## W dissolved interstitially in a-SiCN:H with 21% H, charge state 0, averaged over cells
r2SCAN+rVV10 on r2SCAN geometries results
remark: not checked against measurements; the glass is a bond-switching model; the guest binds to a flaw of the glass in some cells; a lower path may be missing; the glass settles at the lowest site, which raises the barrier
barrier to diffuse 10 Å from its lowest-energy site: 5.41 eV

## an extra Rh atom in amorphous Nb2O5, charge +3, mean over cells
r2SCAN+rVV10 on r2SCAN geometries results
remark: not checked against measurements; a learned potential made the glass
barrier to diffuse 10 Å from its lowest-energy site: 2.62 eV

## interstitially incorporated Co in amorphous As2Se3, charge state +1, averaged over cells
DD-PBE0 on r2SCAN geometries results
remark: the same calculation in r2SCAN missed its lab check; a learned potential made the glass; the guest binds to a flaw of the glass in some cells; a lower path may be missing
barrier to diffuse 10 Å from its lowest-energy site: 1.21 eV

## interstitially incorporated In in amorphous WO3, charge state +3, averaged over cells
r2SCAN+rVV10 on r2SCAN geometries results
remark: not checked against measurements; a learned potential made the glass; may be too low, as a lower state was found
barrier to diffuse 10 Å from its lowest-energy site: 2.68 eV

## an extra Zn atom in amorphous Zn2SiO4, charge +2, mean over cells
DD-PBE0 on r2SCAN geometries results
remark: not checked against measurements; a learned potential made the glass
barrier to diffuse 10 Å from its lowest-energy site: 2.03 eV

## interstitially incorporated Mg in amorphous Y2O3, charge state +2, averaged over cells
DD-PBE0 on r2SCAN geometries results
remark: not checked against measurements; a learned potential made the glass
barrier to diffuse 10 Å from its lowest-energy site: 3.41 eV

## an extra Mo atom in amorphous SiOₓ with x = 1.75, charge 0, mean over cells
DFT-r2SCAN results
remark: not checked against measurements; the glass is a bond-switching model
barrier to diffuse 10 Å from its lowest-energy site: 2.12 eV

## an extra Co atom in amorphous Ta2O5, charge +2, mean over cells
HSE06 on r2SCAN geometries results
remark: not checked against measurements; a learned potential made the glass
barrier to diffuse 10 Å from its lowest-energy site: 1.51 eV

## an extra Ni atom in amorphous ZrSiO4, charge 0, mean over cells
HSE06 on r2SCAN geometries results
remark: not checked against measurements; a learned potential made the glass; an electronic state is unsure
barrier to diffuse 10 Å from its lowest-energy site: 1.88 eV

## extra Sr atom in porous organosilicate glass (SiCOH) with two methyl groups to three Si, charge state +2, averaged over cells
DD-PBE0 on r2SCAN geometries results
remark: not checked against measurements; the glass is a bond-switching model
barrier to diffuse 10 Å from its lowest-energy site: 1.36 eV

## interstitially incorporated Ni in amorphous MgSiO3, charge state +1, averaged over cells
DFT-r2SCAN results
remark: not checked against measurements; a learned potential made the glass
barrier to diffuse 10 Å from its lowest-energy site: 1.92 eV

## Au dissolved interstitially in amorphous silicon nitride SiN:H with 20% H, charge state +1, averaged over cells
PBEsol on r2SCAN geometries results
remark: not checked against measurements; the glass is a bond-switching model; the guest binds to a flaw of the glass in some cells
barrier to diffuse 10 Å from its lowest-energy site: 2.19 eV

## interstitially incorporated Ag in amorphous InGaZnO4, charge state +1, averaged over cells
HSE06 on r2SCAN geometries results
remark: not checked against measurements; a learned potential made the glass
barrier to diffuse 10 Å from its lowest-energy site: 2.00 eV

## an extra Mo atom in amorphous TiSi2O6, charge +2, mean over cells
HSE06 on r2SCAN geometries results
remark: not checked against measurements; a learned potential made the glass
barrier to diffuse 10 Å from its lowest-energy site: 2.38 eV

## interstitially incorporated Mo in amorphous As2Se3, charge state +1, averaged over cells
DFT-r2SCAN results
remark: this method missed its lab check; a learned potential made the glass; a saddle is unconfirmed; the guest binds to a flaw of the glass in some cells; a lower path may be missing; an electronic state is unsure
barrier to diffuse 10 Å from its lowest-energy site: 2.92 eV

## interstitial Ir in organosilicate glass (SiCOH), CH3/Si = 1/3, charge state 0, averaged over cells
DD-PBE0 on r2SCAN geometries results
remark: not checked against measurements; the glass is a bond-switching model; a lower path may be missing
barrier to diffuse 10 Å from its lowest-energy site: 2.19 eV